First-principles data

Crystal; System; Theory; Remark; Core-level N 1s binding energy (from the vacuum level of the adsorbate-free surface, calibrated to one measured line) [eV]; Core-level N 1s binding-energy shift (relative to the substrate's own line) [eV]; Initial-state part of the N 1s shift (relative to the substrate's own line) [eV]; Final-state (screening) part of the N 1s shift (relative to the substrate's own line) [eV]
Si₃N₄(0001) (β phase, NH₂: 6.0 nm⁻², NH: 6.0 nm⁻²); "surface N atom (bonded to 2 H and Si, and to Hf of the adsorbate; donating an H bond to N; level with the adsorbate-free surface's top heavy atom) beside the adsorbed product of the step Hf-N-H* + SiH2I2 → Hf-N-SiH2I* + HI (earlier: HfCl4 binds at N-H and loses Cl as HCl, then NH3 replaces the grafted group's Cl with NH2, releasing HCl (three times)), coverage 0.67 × 10¹⁴ cm⁻²"; r²SCAN ΔSCF on r²SCAN+rVV10 geometries; "its lab check passed, but had no case like this; the product may have lower forms"; 401.76; 1.34; 0.65; 0.69